Calculated properties

DD-PBE0 + transition-state theory with r²SCAN prefactors predicts that missing oxygen atom in amorphous In-Ga-Zn oxide with In, Ga and Zn in the atomic ratio 4:1:1 (174-atom model no. 1) (remark: a learned potential made the glass; not checked against measurements) has a log10 of the diffusivity's Arrhenius prefactor in cm²/s (charge +2, 100 to 400 °C) of -1.0.
HSE06 (relaxed in HSE06) + transition-state theory with r²SCAN prefactors gives interstitial H in amorphous In-Ga-Zn-O with an In:Ga:Zn atomic ratio of 4:2:3 (168-atom model no. 5) (remark: a learned potential made the glass; the activation energy is too high, to judge by measurements) a log10 of the diffusivity's Arrhenius prefactor in cm²/s (charge +1, 100 to 400 °C) of -0.5.
HISS + transition-state theory with r²SCAN prefactors gives oxygen vacancy in amorphous Ga–Zn–O (Ga:Zn = 2:1) (168-atom model no. 7) (remark: a learned potential made the glass; not checked against measurements; corrected for the glass's own relaxation) a log10 of the diffusivity's Arrhenius prefactor in cm²/s (charge +2, 100 to 400 °C) of -1.6.
HISS + transition-state theory with r²SCAN prefactors gives missing oxygen atom in amorphous In-Ga-Zn oxide with In, Ga and Zn in the atomic ratio 1:4:1 (174-atom model no. 6) (remark: a learned potential made the glass; not checked against measurements; corrected for the glass's own relaxation) a log10 of the diffusivity's Arrhenius prefactor in cm²/s (charge +2, 100 to 400 °C) of -2.0.